Simulation summary

Compound & Space group & Case & Method & Remark & Result \\
\hline
low-cristobalite SiO₂(101) with 4.9 single silanol groups per square nanometre & - & reaction O-MoCl4* + MeOH → O-MoCl3(OMe)* + HCl (co-reactant's ligand exchange; following O-H* + MoCl5 → O-MoCl4* + HCl; the grafted Mo is bonded to one O of the surface), 1.63 nm² cell & transition-state theory on RPBE//r2SCAN+rVV10 & r2SCAN+rVV10 missed its lab check on barriers; the products lie above the transition state; the saddle may be that of another motion & log10(rate/s⁻¹) per free site from the gas at 1 Torr, 200 °C -4.9; log10(rate/s⁻¹) per free site from the gas at 1 Torr, 300 °C -4.0; log10(rate/s⁻¹) per free site from the gas at 1 Torr, 400 °C -3.4; log₁₀ of the first-order rate constant for reaction from the adsorbed state, in s⁻¹, at 100 °C 4.8 \\
Si(001)-(2×1) slab with the remaining surface sites passivated by hydrogen & - & band of the bend of SiH bonded to three Si (4 modes per cell) at the reacting site after the step Cl* + H* → HCl(g) (with one atom from each of two neighbouring top atoms that aren't dimerised (SiH-Cl and SiH-H); each site atom also has an outer H), 2.4 nm² cell & rev-vdW-DF2 & not checked against measurements; the product may have lower forms & integrated IR absorption intensity per cell, polarised along the surface normal 0.5 km/mol \\
amorphous Al2O3 with 7.2 OH per nm² & - & reaction O-H* + Mo(PhEt)2 → O-Mo(PhEt)(PhEt·H)* (Mo(PhEt)2 = bis(ethylbenzene)molybdenum) at a full inhibitor layer of (dimethylamino)trimethylsilane (bound by SiMe3(NMe2) + H* → SiC3H9* + C2H7N; 2.7 per nm²), less one molecule per cell,, 1.11 nm² cell & r2SCAN+rVV10 & one patch of a glass that a learned potential made; the slab has a lower form & dTS(H–C), reacting atoms 1.33 Å; dTS(Mo–O), reacting atoms 2.09 Å; dTS(O–H), reacting atoms 1.28 Å; dTS(Mo–C), reacting atoms 3.06 Å \\
surface reaction CH₃C(C)C(C)CHCHCC_ads → CH₂C(C)C(C)CHCHCC_ads + H_ads on single-crystal Ru(0001) & - & - & RPBE//rev-vdW-DF2 & - & reaction barrier measured from the adsorbed reactant 1.01 eV \\
a-HfO₂ with a surface OH coverage of 6.7 per nm² & - & reaction O-H* + HfCl4 → O-HfCl3* + HCl at a full inhibitor layer of 3-hexyne (bound by hexyne + H* → C6H11*; 2.5 per nm²), 1.19 nm² cell, gas at 10 Pa & transition-state theory on rev-vdW-DF2//r2SCAN+rVV10 & not checked against measurements; includes a rearrangement of the surface; one patch of a glass that a learned potential made; with estimated vibrations & activation energy for reaction out of the adsorbed state from the Arrhenius equation at 250 °C 0.99 eV; log10 of the first-order rate constant for reaction of the adsorbed species, in s⁻¹, at 250 °C 3.6; log10 of the reverse rate constant in s⁻¹ at 250 °C 10.4; log10 of the reactive sticking coefficient at 250 °C -4.0 \\
InGaZnO4 & P2/m & N on O's site next to N on O's site, Ga and Zn ordered in rows, charge +2, C1 symmetry, local vibrational mode: the only one, mainly a stretch of N-N & r2SCAN & its lab check passed, but had no case like this; the ground state's spin is unsure & harmonic isotopic shift on replacing both ¹⁴N atoms of the defect with ¹⁵N -45.5 cm^-1 \\
Heusler InAg₂Li & - & - & r2SCAN & not checked against measurements & percentage Li s character of the projected density of states at the Fermi level 4 %; percentage Li p character of the projected density of states at the Fermi level 3 %; percentage Ag s character of the projected density of states at the Fermi level 9 %; percentage Ag p character of the projected density of states at the Fermi level 7 %; Ag d contribution to the projected density of states at the Fermi level 11 %; percentage In s character of the projected density of states at the Fermi level 7 % \\
P21/c monoclinic phase of Hf₀.₅Zr₀.₅O₂ with Ho dopants at 6.25% of cation sites and charge-neutralizing O vacancies at 1.56% of sites & - & stress-free, one quasi-random Hf15Zr15Ho2O63 cell & HSE06 & - & direction-averaged clamped-strain static permittivity 17.8; minimum principal value of the static relative permittivity tensor at fixed strain 15.4; intermediate principal low-frequency dielectric constant at constant strain, ionic plus electronic 18.3; maximum principal static dielectric constant, strain-clamped 19.8 \\
amorphous Ga-Zn-O with Ga:Zn = 2:1 & - & O atom (bonded to 1 Ga and 3 Zn at 1.84 to 2.18 Å), defect-free, quenched sample 1 & HSE06 on r2SCAN geometries & such values missed their lab check; a learned potential made the glass & ¹⁷O quadrupole coupling C_Q (eQV_zz/h) -3.82 MHz \\
the reaction Mo(PhEt)2* → Mo(cyclo[C(CHCH3)CHCHCHCHCH])(PhEt)* + H* on Mo(110) precovered with 4.6 CN per nm² & - & 1.75 nm² cell, PhEt: ethylbenzene & harmonic transition-state theory on optB88-vdW//rev-vdW-DF2 & the same calculation in rev-vdW-DF2 missed its lab check on clean surfaces' barriers; any barrier to entering the layer is left out & log10 of the reactive sticking coefficient at 300 °C, neglecting site blocking by the layer 0.0 \\
Si-terminated CoSi₂(111) with one Co atom 3.8 Å below the surface replaced by In & - & - & RPBE on rescaled rev-vdW-DF2 geometries & the same calculation in rev-vdW-DF2 missed its lab check on pure metals; the thin clean slab is slightly more stable with its upper planes slid; metastable, as a structure with a displaced host atom lies lower & substitutional formation energy E_f (μ_In from gaseous InH₃ minus 3/2 H₂, μ_Co from ferromagnetic solid Co) 2.29 eV \\
added Mo atom in a-HfAl₂O₅ & - & charge +3, Fermi level at mid-gap, mean over cells' lowest sites & DD-PBE0 on r2SCAN geometries & not checked against measurements; a learned potential made the glass; the glass settled further in some cells & solution energy (atomic Mo reference) -4.20 eV \\
wurtzite GaN co-doped with Be on 4.17% of cation sites and O on 4.17% of anion sites & - & stress-free, one quasi-random Ga46Be2N46O2 cell, lowest unconstrained path found for polarization reversal in 48 formula units & PBEsol & not checked against measurements & activation barrier for ferroelectric switching 108.2 meV per formula unit \\
amorphous In-Ga-Zn oxide (In:Ga:Zn = 1:3:6) & - & Zn atom (bonded to 5 O; 3.32 Å from the defect) at interstitial H (charge -1; as H on metal; nearest metals Zn at 1.7 Å, Zn at 1.7 Å, Ga at 2.6 Å, Zn at 2.7 Å and Ga at 3.0 Å) & r2SCAN & such values missed their lab check; a learned potential made the glass; usually not the lowest form at this charge & electric quadrupole interaction constant C_Q(⁶⁷Zn) -22.5 MHz; EFG asymmetry parameter η 0.54 \\
excess hydrogen atom in a-Ti₄₂Si₈N₅₀ & - & in one cell, at the highest saddle of the easiest endless path, with nearby atoms N 1.51, Ti 1.88, Si 1.94 Å away & r2SCAN & a learned potential made the glass & imaginary vibrational frequency of H in the fixed host (lowest of three modes) 1265 cm⁻¹; partial-Hessian vibrational frequency (only the H atom displaced, middle of three modes) 870 cm^-1; vibrational frequency ν_max of H (highest of 3 modes, fixed host) 1231 cm^-1 \\
HfZrO4 & P-1 & Ti on Hf's site, an ordered alloy, with the pure elements as reservoirs & rev-vdW-DF2 with HSE06 band edges & not checked against measurements & ΔHf (EF = E_VBM + Eg/2) 1.69 eV; favoured charge state with the Fermi energy at the middle of the band gap 0.00 e \\